{"compound": "Ag3CuIn4", "space_group": "Pmm2, #25", "system": "biaxial ε_∥ = +1.5%, (001) plane", "method": "LDA", "average DOS within approximately ±0.2 eV of the Fermi level [states/eV per atom]": 0.359}